Simulation summary

Sn₂PtS₅Se, neutral V_Sn (next to 5 S and 1 Se) in a sheet, cell size N_atoms = 27 by optB88-vdW -> ionization energy 6.44 eV
orthorhombic NaCuF₃ [Pnma, no. 62], (001) surface, 8.1 Å thick layer by DFT (r2SCAN) -> ionization energy 6.61 eV